Computed values

Bis(ethylcyclopentadienyl)ruthenium adsorbed on a full inhibitor layer of methanesulfonic acid (bound by MeSO3H + NH2* → CH3SO3* + NH3; 3.4 per nm²), less one molecule per cell, on non-crystalline Si$_3$N$_4$ with 4.3 surface NH$_2$ and 4.3 surface NH per square nanometer (cell footprint 1.16 nm²) was studied in r2SCAN+rVV10 (remark: not checked against measurements; one patch of a glass that a learned potential made; the slab has a lower form), where its molecular adsorption energy, E(surface + molecule) − E(surface) − E(molecule) equals -0.89 eV.
Within r2SCAN on r2SCAN+rVV10 geometries, a free-standing (011) film of 8 cation layers cut from polar orthorhombic (Pca21) ZrO2 (polar axis c, with 4 H2O taken up on each face per 38 Å² cell) (remark: not checked against measurements) is found to have a bulk energy difference ΔE, parent phase minus monoclinic (P21/c) phase of 50.0 meV per cation.
The reaction Hf(NMe2)4 → Hf(NMe2)3* + NMe2* (dissociative adsorption) on adsorbate-free Al(111) (cell cross-section 1.10 nm² parallel to the surface) was studied in RPBE//r2SCAN+rVV10 (remark: r2SCAN+rVV10 missed its lab check on barriers; a higher saddle may lie on the way; a lower path may exist; crowded by its periodic images; the saddle covers only part of the step; the saddle may be that of another motion), where its transition-state energy relative to the adsorbed state equals 0.58 eV, its transition-state energy relative to the separated reactants equals 1.14 eV, its activation energy for the back reaction equals 0.04 eV and its overall barrier height, largest energy difference between any state and a later, higher one equals 1.14 eV.
Within PBE0-D3(BJ)/SMD//B3LYP-D4, the aqueous cleavage of the Si-O bond of Si(CH2NH2)(OH)2-OSiH3 (a cluster model of a low-k film or a silane's monolayer) by water (helped by H3PO4) (3 further explicit waters, etchant at 1 mol/L, associative path) (remark: this method missed its lab check; the change with temperature is unreliable) is found to have a log10 of the Eyring rate constant per bond (s⁻¹) at 80 °C and 1 M etchant of 4.3 and a log10 of the Eyring rate constant per bond (s⁻¹) at 160 °C and 1 M etchant of 5.8.
Within PBE0-D3(BJ)/SMD//B3LYP-D4 with no outer waters, [Mn(H$_2$O)$_6$]²⁺ + NH$_3$ = [Mn(NH$_3$)(H$_2$O)$_6$]²⁺ (aqueous) (remark: the same calculation in ωB97M-V/SMD missed its lab check; the method's mean absolute error on like measurements is 8.8 log units) is found to have a binding constant expressed as log10 K at 25 °C of 0.0.
Within harmonic transition-state theory on optB88-vdW//rev-vdW-DF2, Co(CH$_2$CHCH$_2$)* decomposition to Co(CH$_2$CHCH)* + H* over Co/Si-terminated CoSi(100) with 15.4 atoms/nm² of predeposited silicon (1.17 nm² of surface per periodic cell) (remark: the same calculation in rev-vdW-DF2 missed its lab check on clean surfaces' barriers; the surface itself rearranges; the layer rearranges into a higher form than its reference, and a lower one may exist; the barrier may be too low, as DFT didn't follow the whole path) is found to have a log10 k$_{fwd}$ (s⁻¹) at 200 °C of -0.3, a log10 k$_{fwd}$ (s⁻¹) at 300 °C of 2.0, a log10 k$_{fwd}$ (s⁻¹) at 400 °C of 3.6 and a log10(k$_{rev}$/s⁻¹) at 300 °C, per site at unit coverages of 3.1.
The reaction Ti(NMe2)4 → C8H23N4Ti* + H* (by C-H scission; Ti(NMe2)4 = tetrakis(dimethylamido)titanium) on bare Co(0001) (0.84 nm² cell) was studied in r2SCAN+rVV10 (remark: this method missed its lab check on barriers; crowded by its periodic images), where its ΔE‡ (from the adsorbed state) equals 0.60 eV and its transition-state energy relative to the separated reactants equals -1.65 eV.
Within PBEsol on r2SCAN geometries, the mean line of the regular O atoms 3 to 5.5 Å from the metal in the amorphous HfO2 in a stack of amorphous HfO2 between W(110) electrodes (remark: one small model of the interface; the stack has a lower, rebuilt form) is found to have a standard deviation of the site-resolved initial-state O 1s XPS shifts of 0.29 eV.